| Crystal | Space group | System | Theory | Remark | Result | experiment |
|---|---|---|---|---|---|---|
| ThCdNAs | R-3m | - | PET-OMat-S (machine-learned potential) | - | cell volume per atom 21.2 Å3/atom | - |
| ordered Rb2S0.5Se0.5 | R-3m | - | r2SCAN+rVV10 | - | ΔEf -1.27 eV per atom | - |
| monoclinic digallium trisulfide | Cc | at 8 gigapascals | DFT (PBEsol) | - | lowest zone-center optical phonon frequency (negative if imaginary) 64.44 cm⁻¹; ε∞ (isotropic average) 7.301; long-wavelength index of refraction (isotropic average) 2.702 | Ga2S3 (γ, F-43m) at ambient pressure: electronic permittivity 5.8 (298 K, infrared reflectivity) |
| Mg2CdHgZn2Te6 | P2 | - | DFT (r2SCAN) | - | calculated electronic band gap 0.83 eV | - |
| TiZn2Si | P4/mmm | - | hybrid DFT (HSE06) | - | cell volume per atom 14.2 Å3/atom | - |
| Cs2PdH2 | I4/mmm | - | evGW@r2SCAN | - | calculated electronic band gap 2.77 eV | - |
| NaScAg2Cl6 | R3 | - | PET-OMAD-S (machine-learned potential) | - | lowest zone-center optical phonon frequency (negative if imaginary) 40.63 cm⁻¹ | - |
| ZnCd2C3N6 | C2/m | biaxially strained by -1% in the (010) plane | DFT (PBEsol) | without LO-TO splitting | highest phonon wavenumber at q = 0 (without LO–TO splitting) 2034 cm⁻¹ | - |